compound & symmetry & theory & result \\
\hline
tetragonal CoPd₂Hf & P4/mmm & PBEsol+DMFT & highest long-lived on-site d-electron moment in the paramagnetic (PM) phase 0.598 Bohr magnetons; maximum equal-time d-shell moment 1.468 Bohr magnetons; quasiparticle mass enhancement factor m*/m_b 1.793 \\
monoclinic FeZr₅ & C2/m & GGA-PBEsol & near-Fermi-level density of states (DOS, window half-width ≈ 0.2 eV) 1.168 states/eV per atom \\